Computed values

Within SCAN, an antimony-on-germanium substitution (SbGe) (site 2 of 2) in Ge₅HfN₈ (I4̄, #82) (1 in 10) is found to have a total spin moment per cell of 0.925 Bohr magnetons and a highest spin moment of any atom of 0.185 Bohr magnetons.

Within RPBE, a neutral Mo-on-S antisite in MoSeS (P-3m1) (under +3.6% of biaxial strain in the (0001) plane (on the ordered crystal's own axes), 24-atom cell) is found to have a total spin moment per cell of 2 Bohr magnetons and a highest spin moment of any atom of 1.258 Bohr magnetons.

Within DFT-r2SCAN, a phosphorus-on-sulfur substitution (PS) in NaCl-type strontium sulfide (1 in 27) is found to have a total spin moment per cell of 1 Bohr magnetons.

Within DFT-PBEsol, a neutral indium vacancy (VIn) (site 3 of 3) in ordered In₁.₅Al₀.₅O₃ (R3, #146) (40-atom cell) is found to have a total spin moment per cell of 2.999 Bohr magnetons and a highest spin moment of any atom of 0.363 Bohr magnetons.

Within rev-vdW-DF2, a neutral Se-on-W antisite in WMoSe4 (P-6m2) (24-atom cell) is found to have a total spin moment per cell of 0.001 Bohr magnetons and a highest spin moment of any atom of 0.000 Bohr magnetons.

Cd substituting for La in CsLaS2 (R-3m) (1 in 7) was studied in DFT-PBEsol, where its total spin moment per cell equals 1 Bohr magnetons and its highest spin moment of any atom equals 0.110 Bohr magnetons.

Te substituting for I in a sheet of MgBrI (1 in 12) was studied in revPBE+D3(BJ), where its total spin moment per cell equals 1 Bohr magnetons and its highest spin moment of any atom equals 0.543 Bohr magnetons.

Within DFT-PBE, a sulfur-on-fluorine substitution (SF) in Sc₂H₃F₃ (R32, #155) (1 in 12) is found to have a total spin moment per cell of 1 Bohr magnetons and a highest spin moment of any atom of 0.213 Bohr magnetons.

A neutral N vacancy (site 8 of 8) in GeSi2N4 (Pm) (28-atom cell) was studied in DFT (LDA) (remark: doubtful), where its total spin moment per cell equals 0.387 Bohr magnetons and its highest spin moment of any atom equals 0.194 Bohr magnetons.

Neutral hydrogen in an interstitial position (Hᵢ) in Fe₂Se₃O₉ (P6₃/m, #176) (28-atom cell) was studied in WC (remark: not the ground state), where its total spin moment per cell equals 19 Bohr magnetons and its highest spin moment of any atom equals 3.880 Bohr magnetons.

Neutral copper in an interstitial position (Cuᵢ) in α-cristobalite silica (24-atom cell) was studied in DFT-PBEsol, where its total spin moment per cell equals 0.969 Bohr magnetons and its highest spin moment of any atom equals 0.284 Bohr magnetons.

A nitrogen-on-oxygen substitution (NO) in cubic strontium titanate (Pm3̄m, #221) (16.7% N) was studied in PBE+U, where its total spin moment per cell equals 0.996 Bohr magnetons and its highest spin moment of any atom equals 0.348 Bohr magnetons.

An indium-on-molybdenum substitution (InMo) in MoWSTe₃ (P3m1, #156) (1 in 4) was studied in DFT-PBEsol (remark: doubtful: the moment doesn't fit the electron count, so bands are partly filled on this k-mesh), where its total spin moment per cell equals 0.780 Bohr magnetons and its highest spin moment of any atom equals 0.093 Bohr magnetons.

O substituting for N (site 2 of 6) in InAl5N6 (P3m1) (16.7% O) was studied in DFT-r2SCAN (remark: doubtful), where its total spin moment per cell equals 0.207 Bohr magnetons and its highest spin moment of any atom equals 0.042 Bohr magnetons.

A lead-on-gallium substitution (PbGa) (site 2 of 3) in ordered Ga₁.₅Al₀.₅S₃ (R3, #146) (1 in 9) was studied in DFT-PBEsol (remark: doubtful), where its total spin moment per cell equals 0.248 Bohr magnetons and its highest spin moment of any atom equals 0.034 Bohr magnetons.

Within SCAN, a phosphorus-on-germanium substitution (PGe) (site 3 of 3) in ordered Ge₀.₂₅Si₀.₇₅ (P3m1, #156) (1 in 9) (remark: doubtful) is found to have a total spin moment per cell of 0.321 Bohr magnetons and a highest spin moment of any atom of 0.022 Bohr magnetons.

Within PBE+D3(BJ), a neutral antimony vacancy (VSb) (site 2 of 3) in ScSb₃Se₄Te₂ (Cm, #8) (30-atom cell) (remark: doubtful) is found to have a total spin moment per cell of 0.011 Bohr magnetons and a highest spin moment of any atom of 0.001 Bohr magnetons.

A molybdenum-on-tantalum substitution (MoTa) (5-fold site) in tantalum niobium oxide (TaNbO₅) (Pmm2, #25) (1 in 4) was studied in DFT-PBE (remark: doubtful), where its total spin moment per cell equals 0.332 Bohr magnetons and its highest spin moment of any atom equals 0.117 Bohr magnetons.

A neutral germanium vacancy (VGe) in TiGeO₄ (P4̄2₁m, #113) (24-atom cell) was studied in RPBE, where its total spin moment per cell equals 3.94 Bohr magnetons and its highest spin moment of any atom equals 0.560 Bohr magnetons.

A zinc-on-aluminum substitution (ZnAl) (site 2 of 2) in defect chalcopyrite Al₂CdTe₄ (1 in 10) was studied in DFT (LDA) (remark: doubtful), where its total spin moment per cell equals 0.000 Bohr magnetons and its highest spin moment of any atom equals 0.000 Bohr magnetons.

Within DFT-PBE, a neutral native boron interstitial (Bᵢ) in LaBN₂ (P1̄, #2) (24-atom cell) is found to have a total spin moment per cell of 1 Bohr magnetons and a highest spin moment of any atom of 0.419 Bohr magnetons.

Within RPBE, a lanthanum-on-hafnium substitution (LaHf) (4-fold site) in ordered Hf₀.₇₅Ti₀.₂₅O₂ (Fmm2, #42) (1 in 6) is found to have a total spin moment per cell of 0.999 Bohr magnetons and a highest spin moment of any atom of 0.140 Bohr magnetons.

Within PBE+D3(BJ), a phosphorus-on-sulfur substitution (PS) (site 2 of 4) in ordered Hf₀.₅Zr₀.₅S₂ (P3̄m1, #164) (1 in 24) (remark: doubtful) is found to have a total spin moment per cell of 0.119 Bohr magnetons and a highest spin moment of any atom of 0.020 Bohr magnetons.

A bismuth-on-hafnium substitution (BiHf) (site 1 of 2) in ordered Hf₀.₇₅Zr₀.₂₅O₂ (I4̄2m, #121) (1 in 6) was studied in DFT-PBEsol, where its total spin moment per cell equals 0.958 Bohr magnetons and its highest spin moment of any atom equals 0.172 Bohr magnetons.